Calculated properties

low-density amorphous InGaZnO₄ (4.75 g/cm³), Ga atom (neighbours O at 1.83, 1.89 and 1.90 Å; H at 1.55 Å; nearest metal Zn at 3.06 Å; 1.55 Å from the defect) at interstitial H (charge -1; as H on metal; nearest metals Ga at 1.6 Å, In at 2.9 Å, Zn at 2.9 Å, In at 3.1 Å and Zn at 3.1 Å); r²SCAN (remark: such values missed their lab check; a learned potential made the glass; the structure isn't a minimum in HSE06; usually not the lowest form at this charge; includes a lasting rearrangement of the glass); quadrupole interaction constant C_Q of the ⁷¹Ga nucleus -25.9 MHz; asymmetry parameter η of the electric field gradient tensor 0.36